compound; space group; case; theory; result
TiV2NbS8; Cmm2; -; DFT-LDA; calculated energy gap 0.00 eV
Cs4HFBr2; Cmmm, no. 65; -; WC; formation energy per atom -1.83 eV atom⁻¹
Sn5S3Se2; Imm2, no. 44; -; GGA-PBE; formation energy per atom -0.41 eV atom⁻¹
NbTa7; Im-3m, no. 229; -; r²SCAN; density of states N(E) averaged over approximately E_F ± 0.2 eV 1.320 states/eV per atom
wurtzite InAs; -; +2.25% shear deformation between [1-100] and [11-20]; DFT-LDA; min. optical phonon freq. at Γ (imag. as negative) 37.42 cm^-1
NiScLaO4; I4mm, no. 107; -; GGA-PBEsol; "lattice constant a 3.681 Å; c 12.00 Å; density 6.261 g cm⁻³; average nearest-neighbor distance ⟨d_NN⟩ 1.975 Å"
Cr4CdMgSe8; F-43m, no. 216; spins antiparallel between neighbouring (001) planes; GGA-PBEsol; calculated energy gap 0.76 eV
VTiO4; Cmmm, no. 65; -0.5% isotropic strain within the (010) plane; GGA-PBEsol; "maximum first-shell Ti–neighbour separation r_max 1.994 Å; ε_⊥ (normal to the (010) plane) 0.173 %"
Mo2WReO12; I4mm, no. 107; +1.2% [001] uniaxial strain; MACE-MPA-0 (machine-learned potential); mean atomic volume 14.5 Å^3/atom
Ge5Si; P3m1, no. 156; +2% isotropic strain within the (0001) plane; GFN1-xTB (tight binding); min. optical phonon freq. at Γ (imag. as negative) 49.85 cm^-1
Si5CGe4; I-4m2, no. 119; +2% isotropic strain within the (001) plane; GGA-PBE; "energy difference ΔE with respect to the unstrained lattice 7.465 meV per atom; avg. in-plane stress (+ = tension) 3.072 GPa"
GaIn3N4; Pm, no. 6; +1% isotropic strain within the (010) plane; GGA-PBEsol; calculated energy gap 0.00 eV